Simulation summary

compound  case  theory  remark  result
amorphous AlOF model  ligand transfer F* + Sn(acac)2 → acac* + SnF(acac), which hands acac to a top Al atom (originally bonded to 4 F and 2 O), 1.39 nm² supercell  RPBE//r2SCAN+rVV10  not checked against measurements; one site of one small amorphous model; the starting site has a lower form  adsorption energy before reaction (negative if bound) 0.32 eV; reaction energy with products still adsorbed, relative to the separated reactants 2.67 eV; energy of reaction from isolated reactants to desorbed products, with the surface in its most stable structure found -0.31 eV
bcc W(110)/O/bcc W(110) junction with 45.8 O atoms per nm²  bottom layer named first, in-plane close-packed directions parallel  PBEsol  the same calculation in r2SCAN missed its lab check; an idealized interface; the parted faces rebuild; a small or negative work is unsure; a lower structure may exist  minimum work of separation 0.00 J/m²
paired Sc_Al and O_N substituents at the 180° DW on (10-10) in wz-AlN  IDB* zigzag boundary, defect charge q = +1, at (0.333, 0.667, 0) and (-0.333, 0.333, 0) in units of the non-polar parent's lattice vectors, sheet density of one defect per 93 Å², wall translated with a flat profile  r2SCAN+rVV10  not checked against measurements; uncorrected for its images' field, which can attract the wall  largest overall uphill energy for the domain wall to get past the defect, easier of the two directions 3.316 eV; highest overall energy barrier for domain-wall motion past the defect in the harder direction 3.352 eV
amorphous indium gallium oxide with an atomic In:Ga ratio of 2:1  O atom (bonded to 3 In and 1 Ga; 2.63 Å from the defect) at interstitial H (charge +1; as a hydroxyl; nearest metals Ga at 2.5 Å, Ga at 2.6 Å, Ga at 2.6 Å, In at 2.8 Å and In at 2.9 Å)  r2SCAN  not checked against measurements; a learned potential made the glass; without the cell's charged background, about 0.2 eV higher per unit of positive charge; with the core hole its sign may differ  initial-state oxygen 1s core-electron binding energy minus its mean value in the film without defects 0.12 eV; initial-state O 1s core-level binding energy shift relative to the same atom in the defect-free structure 0.00 eV
pre-reaction adduct HCl·Si(O)(OSiH3)2 that goes on to form SiCl(OH)(OSiH3)2 in the gas phase  singlet; second reactant: a molecular model of a silanone, which is an Si=O; surface modeled: silica  r2SCAN-D4//ωB97X-D3(BJ)  not checked against measurements  enthalpy minus the summed enthalpies of the isolated reactants, all at 298 K -43.9 kJ/mol
gaseous bis(bis(trimethylsilyl)amido)tin (Sn(hmds)2)  N atom (bonded to 2 Si and Sn; one of 2 alike), free gas-phase molecule  HSE06 ΔSCF on r2SCAN+rVV10 geometries  -  binding energy Eb of the nitrogen 1s level with respect to the vacuum level on a scale anchored to one measured peak 401.94 eV; N 1s core-level shift with respect to N bound to 3 H atoms in gaseous NH3 -3.58 eV
HF-mediated Si–N bond cleavage in the Si(NH2)2(OH)-N(SiH3)2 cluster model of SiN_x in water  extra explicit waters: 3, etchant: 1 M, mechanism: associative  r2SCAN-D4/SMD//B3LYP-D4  this method missed its lab check; probably overstates the barrier, as another protonated group would leave first; another path, with a much lower barrier, may be taken instead; ωB97M-V's Si-N barriers are far below those from measured etch rates  activation free energy at 25 °C (largest rise from the reactants or any earlier minimum) 65.8 kJ/mol; decadic logarithm of the Eyring–Polanyi rate per bond in s⁻¹ at 25 °C with etchant at 1 mol dm⁻³ 1.3
aqueous cleavage of the Si-As bond of SiH2(OH)-AsH2 (a cluster model of arsenic-doped silicon) by HF2⁻  extra explicit waters: 3, etchant: 1 M, mechanism: associative  PBE0-D3(BJ)/SMD//B3LYP-D4  this method missed its lab check  activation free energy at 25 °C (largest rise from the reactants or any earlier minimum) 47.3 kJ/mol; decadic logarithm of the Eyring–Polanyi rate per bond in s⁻¹ at 25 °C with etchant at 1 mol dm⁻³ 4.5